DFT results

We ran the study of a defect (r2SCAN, against HSE06's band edges) on a substitutional manganese impurity at the titanium site in Ruddlesden-Popper distrontium titanate and found that its defect's formation energy in mid-gap, under the growth that favours it is -0.26 eV and its defect's formation energy in mid-gap on its cheapest site, under the growth that favours it is -0.26 eV. We ran the study of a defect (r2SCAN, against HSE06's band edges) on an aluminum interstitial in CeNBr in P4/nmm and found that its defect's formation energy in mid-gap, under the growth that favours it is 1.95 eV and its interstitial's formation energy in mid-gap, from its element is -0.36 eV.